- NbMoN2 (P-3m1), +2% biaxial strain in the (0001) plane: AM05 calculated band gap 0.00 eV